Computed values

Co$_4$PdNi (#38); SOGGA (remark: doubtful: it includes the strain energy of another functional's geometry); ΔH$_f$ 0.05 eV per atom